Calculated properties

We ran HSE06 on r2SCAN geometries on ZnSe (F-43m) with Cl on 3.12% of the Se sites (6.9×10²⁰ cm⁻³) (periodic array of neutral dopants, at the undoped r2SCAN lattice, no spin-orbit coupling) (remark: this method missed its lab check) and found that its calculated doping-induced band gap change between the host-like band edges is -0.081 eV.
We ran r2SCAN+rVV10 on the reaction O-Mn(C5H5)* + H2O → O-Mn(OH)* + CpH (co-reactant's ligand exchange; following O-H* + MnCp2 → O-Mn(C5H5)* + CpH; the grafted Mn is bonded to one O and one OH of the surface) on α-cristobalite SiO2(101) with 4.9 single silanols per nm² (1.63 nm² cell) (remark: the reference surface isn't in its lowest form; the reference surface relaxed to a lower form) and found that its ΔZPE‡ (transition state minus adsorbed state) is -0.16 eV, its ZPE correction to the transition state energy, referenced to the separated reactants is -0.03 eV, its zero-point vibrational energy (ZPVE) correction to the adsorption energy of the reactant before it reacts is 0.12 eV and its ΔE$_{ZPE}$ of the overall reaction, from separated reactants to separated products is 0.03 eV.
We ran transition-state theory on rev-vdW-DF2 with r2SCAN+rVV10's prefactor on a single Ag adatom on bare TiC(100) (remark: the same calculation in r2SCAN+rVV10 missed its lab check on barriers) and found that its per-path rate constant for hopping in the lowest-barrier direction at 25 °C is 1.3e+08 s⁻¹, its per-path rate constant for hopping in the lowest-barrier direction at 100 °C is 6.6e+08 s⁻¹, its per-path rate constant for hopping in the lowest-barrier direction at 250 °C is 4.3e+09 s⁻¹ and its per-path rate constant for hopping in the lowest-barrier direction at 400 °C is 1.2e+10 s⁻¹.
We ran PBEsol ΔSCF on r2SCAN+rVV10 geometries on a surface Si atom (bonded to 3 Si, and to F of the adsorbate; 1.3 Å below the adsorbate-free surface's top heavy atom) beside reacted F2 (split into 2 × F (on Si)) on (111) face of silicon whose topmost atoms each carry a single chlorine atom (at a coverage of 0.87/nm²) (remark: other products may be lower) and found that its E$_{B}$(Si 2p3/2) (adsorbate-free surface E$_{vac}$ = 0, calibrated to one experimental line) is 105.81 eV and its ΔE$_{B}$(Si 2p3/2) relative to the substrate line is 0.68 eV.
We ran RPBE on diffusion of the pair of substitutional Cu and a vacancy on Al sites along the coincidence interface of Al3Sc(111) with Ta-terminated WC-type TaN(0001) (commensurate 1:4 interface supercell, rotated 0°, TaN strained -1.6%/-1.6%) (remark: the same calculation in r2SCAN missed its lab check; an idealized interface) and found that its migration energy barrier in the [10$\bar{1}$] direction is 1.07 eV, its migration energy barrier in the [$\bar{1}$2$\bar{1}$] direction is 1.07 eV, its excess migration barrier over bulk for the easiest direction is 0.07 eV and its migration barrier in the easiest direction minus the bulk's, plus the segregation energy is 0.67 eV.
When aqueous [Cr(C10H12N2O8)]⁻ (distorted octahedral, quartet, ligand bound by 2 amine N and 4 carboxyl O; ligand, in any protonation state: ethylenediaminetetraacetate) is calculated with B3LYP-D4/C-PCM with no outer waters, the bond distance from chromium to the nearest carboxyl oxygen of the ligand is 1.969 Å, the longest Cr–O(carboxyl) bond length is 1.991 Å and the Cr–N_amine bond distance is 2.087 Å.
We ran HSE06 (relaxed in HSE06) on substitutional F at the O site in a-InGaZnO with In:Ga:Zn = 5:1:3 (averaged across sites) (remark: a learned potential made the glass; not checked against measurements; a lower hop is often missed; one hop doesn't show how mobile it is) and found that its minimum hopping barrier E$_{b}$ of F in charge state +1 is 1.46 eV.
We ran rev-vdW-DF2 on the band of the Ga-O stretch of OH bonded to Ga (mixed with the bend of OH bonded to two Zn; the lower in wavenumber of 2 such; 2 modes per cell) at the reacting site before the step O-H* + AlMe3 → O-AlMe2* + CH4 on amorphous InGaZnO$_{4}$ with 6.9 OH/nm² (lateral cell size 1.2 nm²) (remark: not checked against measurements; one small patch, and a learned potential made the glass) and found that its infrared intensity per cell for polarization perpendicular to the surface is 12 km/mol.
We ran r2SCAN+rVV10 on a Cl atom (in Cl4W; bonded to W, and to Mo of the surface) of reacted WCl5 (split into Cl4W (on Mo and O) and Cl (on Mo)) on O-covered Mo(110) (0.50 ML, threefold sites, 2×1) (at a coverage of 0.89/nm²) (remark: other products may be lower) and found that its d(Cl–W) is 2.39 Å, its Cl–Mo bond length to the surface is 2.62 Å and its height relative to the topmost heavy atom of the surface before adsorption is 1.5 Å.
We ran ωB97X-D3(BJ) on the transition state of the gas-phase ligand exchange Pt(acac)2 + SiCl4 → Pt(acac)Cl + SiCl3OC(CH3)(CHC(CH3)(O)) (singlet path, step 1 of 2; acac: acetylacetonate) and found that its Pt–O separation for the bond that undergoes scission in the reaction is 2.02 Å, its Mayer bond order for the platinum–oxygen bond that undergoes cleavage in the reaction is 0.60, its Si–Cl separation for the bond that undergoes scission in the reaction is 2.11 Å, its Mayer bond order for the silicon–chlorine bond that undergoes cleavage in the reaction is 0.97, its d(Pt–Cl) for the bond formed by the reaction is 2.71 Å and its Mayer bond order of the Pt–Cl bond formed in the reaction is 0.27.
We ran optB86b-vdW on r2SCAN geometries on solute Mg atoms in TaN (P$\bar{6}$2m) (element-rich limits at μ$_{i}$ = μ$_{i}$(pure element) or where a vacancy formation energy reaches zero, other compounds neglected) (remark: the same calculation in r2SCAN missed its lab check; may not be converged with the cell's size; this route is in doubt) and found that its equilibrium activation energy for diffusion by the Ta vacancy mechanism, relative to its most stable site (Ta-rich limit) is 7.17 eV and its Q (V_Ta mechanism, equilibrium, N-rich, from the most stable site) is 4.48 eV.
When Ti(C6H6)2 adsorbed on Si/Ti-terminated C54-TiSi2(131) (axes a < b < c) is calculated with rev-vdW-DF2 (remark: this method missed its lab check), the adsorption energy E$_{ads}$ (negative = bound) is -1.41 eV and the E$_{form}$ (ref. Ti(s), CH$_{4}$(g), H$_{2}$(g)) is 11.19 eV.
When a P$_{\mathrm{Si}}$-Mg$_{\mathrm{Si}}$ pair in 4H-SiC (P6$_{3}$mc) (4H polytype, charge 0, C1 symmetry, atom: the defect's P, with 4 C as neighbours) is calculated with HSE06 at r2SCAN's lattice, the highest single-atom vibrational wavenumber with all other atoms frozen is 569 cm-1.
We ran r2SCAN+rVV10 on an orthorhombic (Pca2_1) Hf$_{0.5}$Zr$_{0.5}$O$_{2}$(111) ferroelectric capacitor with Ru(0001) electrodes at zero bias (6 cation planes thick, ordered alloy, hcp Ru strained to fit the film, abrupt single-domain model, polarization counted from cubic fluorite, with Al in place of the metal of the electrode's first plane at its top interface, polarized toward the top interface, at the interface that the polarization points toward) (remark: not checked against measurements) and found that its areal density of O(film)–Al(electrode) contacts is 6.6 per nm², its shortest O(film)–Al(electrode) distance is 1.81 Å, its mean contact distance d(O_film–Al_electrode) is 1.86 Å, its areal density of Zr(film)–Al(electrode) contacts is 11.0 per nm², its shortest Zr(film)–Al(electrode) distance is 2.94 Å and its mean contact distance d(Zr_film–Al_electrode) is 3.19 Å.
We ran PBEsol ΔSCF on r2SCAN+rVV10 geometries on a Co atom (in C6H5CoO; bonded to 6 C, and to 3 Cu of the surface) of the adsorbed product of the step CoCp(CO)2 → Co(C5H5)(CO)* + CO* on pristine Cu(111) (at a coverage of 1.14/nm²) (remark: its lab check passed, but had no case like this; not fully relaxed in its magnetic state; its calibration, in a metal, may not carry over; the product may have lower forms; less sure for a transition metal in a compound) and found that its Co 2p3/2 core-level binding energy relative to E$_{F}$ (calibrated against one experimental peak) is 778.60 eV.
We ran DFT (PBEsol) on the band of the rock of CH3 bonded to Si (the highest in wavenumber of 3 such; 3 modes per cell) at the reacting site after the step O-H* + SiMe3(NMe2) → O-SiMe3* + HNMe2 on hydroxylated (001) surface of monoclinic ZrO$_{2}$ with 7.5 bridging OH groups per nm² (lateral cell size 1.1 nm²) (remark: not checked against measurements; the product may have lower forms; rough, from few k-points) and found that its I$_{IR}$ per cell (in-plane, x + y) is 310 km/mol.
When the recoil ejection of H from the surface of hydroxylated monoclinic HfO2(001), with 7.6 bridging OH per nm² (kick along the outward normal to the H atom, which has 1 H-O bond to the surface and is outermost, 1.06 nm² cell at 0 K) is calculated with DFT (r2SCAN) (remark: on a coarse k-mesh that may miss the band edges), the calculated VBM–CBM gap of the slab before the recoil kick is 4.88 eV.
We ran DFT (r2SCAN) on 3C-SiC (space group F-43m) doped with 1.5×10²¹ cm⁻³ Zn occupying 3.12% of the C sites (neutral dopants on a regular lattice, r2SCAN cell of the dopant-free crystal, SOC off) (remark: not checked against measurements) and found that its CBM energy of the doped crystal relative to the pristine CBM, after alignment at the host cores is 0.097 eV, its CBM spectral weight is 95 %, its Zn character of the CBM is 3.7 % and its spin splitting at the bottom of the conduction band (E$_{minority}$ − E$_{majority}$) is 0.036 eV.
When H$_{2}$ adsorbed on Cl-precovered (5.2 nm⁻²) Si-terminated TaSi$_{2}$(10$\bar{1}$2) (simulation cell of 1.53 nm² in the surface plane) is calculated with RPBE//rev-vdW-DF2 (remark: a rough estimate, and no saddle), the energy for the molecule to squeeze through the adlayer, with the gas-phase molecule as zero is 0.11 eV.
We ran one-shot HSE06 on r2SCAN+rVV10 orbitals and geometries on a free-standing (011) film of 8 cation layers cut from polar orthorhombic (Pca21) Hf0.5Zr0.5O2 (polar axis c, Hf and Zr in alternate planes, at +1.5% biaxial strain, bare) (remark: not checked against measurements; it may have no barrier to the lower form; only metastable; the k-mesh can miss a band edge) and found that its ionization energy at the positive polar face is 5.45 eV, its IP on the negative side of the polarization is 7.09 eV, its electron affinity χ of the positively poled surface is 1.38 eV, its electron affinity of the negative polar surface is 3.03 eV and its calculated band gap (counting any surface states) is 4.07 eV.
We ran DFT (r2SCAN) on a Zn atom (bonded to 4 O; 3.24 Å from the defect) at an O vacancy holding one H (charge -1; as H on metal; the missing O was bonded to 1 In and 2 Ga; nearest metals Ga at 1.8 Å, Ga at 2.0 Å, In at 2.5 Å, Zn at 3.3 Å and Ga at 3.4 Å) in amorphous phase of In-Ga-Zn-O with 1:4:1 cation stoichiometry (remark: such values missed their lab check; a learned potential made the glass; it may ionize in a larger cell; metals trap two of the electrons, and in HSE06 such forms are almost never as stable as charge +1) and found that its C_Q (e²qQ/h) of ⁶⁷Zn is -25.6 MHz and its quadrupolar asymmetry parameter η$_{Q}$ is 0.58.
When a bilayer of MoSiGeN4 (N-Si-N-Mo-N-Ge-N from the bottom) on MoSi2N4 midway between AbBcBbA BaAcAaB and AbBcBbA CbBaBbC stacking (site order bottom to top, uppercase = anion, coherently strained layers) is calculated with optB86b-vdW (remark: not checked against measurements), the ΔE vs. AbBcBbA BaAcAaB stacking is 34.89 meV per unit cell, the interlayer spacing d (between the facing atomic planes) is 3.077 Å and the Δφ (electrostatic potential in vacuum, above minus below) is -570.3 mV.
When adsorbed NH$_{2}$ on Al-terminated Ni$_{2}$Al$_{3}$(10$\bar{1}$1) is calculated with rev-vdW-DF2 (remark: this method missed its lab check), the formation energy relative to NH$_{3}$(g) and H$_{2}$(g) is -1.64 eV.
We ran DFT (PBEsol) on a supported Au_5 cluster on NH$_{2}$- and NH-covered β-Si$_{3}$N$_{4}$(10$\bar{1}$0) (4.5 and 4.5 per nm², respectively) (adsorbed without reacting with the surface) (remark: the same calculation in r2SCAN+rVV10 missed its lab check) and found that its ΔE(upright or heaped − flat-lying) is 0.24 eV.